Simulation summary

When the (11-20) surface of PbSiGe2 (space group P3m1) (10.4 Å film) is calculated with r²SCAN, the ionization energy is 4.80 eV.
We ran GGA-PBE on a (100)-oriented surface of Co2NiSi6 (space group Immm) (film thickness 7.6 Å) and found that its density of states within about 0.2 eV of the Fermi level is 0.542 states/eV per atom.